DFT results

* strontium indium aluminum arsenide (SrInAl2As) in P3m1, trigonal, Sb substitutional on As, substitution level 1/6: LAK density of states within about 0.4 eV of the Fermi energy 0.323 states/eV per atom
* beryllium nickel silicide (Be4NiSi) in F-43m, cubic, Zn substitutional on Be, substitution level 1/16: RPBE (remark: doubtful) density of states within about 0.4 eV of the Fermi energy 0.258 states/eV per atom